r2SCAN gives Mg3Ag in No. 194 an electric field gradient V_zz at Mg of 0.16 ×10²¹ V/m², a Mg quadrupolar asymmetry parameter η_Q of 0.14, an absolute value of eQV_zz/h at the magnesium nucleus of 0.768 MHz, a position of the highest-frequency peak in the magnesium NQR spectrum of 0.230 MHz, an electric field gradient V_zz at Ag of -1.04 ×10²¹ V/m² and an Ag quadrupolar asymmetry parameter η_Q of 0.00.
r2SCAN+rVV10 shifted to the HSE06 gap gives C4H6ClLiO6 in P-1 an index of refraction at 54° to the b-axis for a wavelength of 589 nm of 1.53, an index of refraction at 40° to the b-axis for a wavelength of 589 nm of 1.56 and a refractive index n for 589 nm light polarised at 17° to the c axis of 1.62.